[PET-OMat-S (machine-learned potential)] Al₃InN₄ in Cm, No. 8, ε_[010] = +0.75%, uniaxial: strain energy per atom = 0.575 meV atom⁻¹, uniaxial stress (+ tensile, − compressive) = 2.010 GPa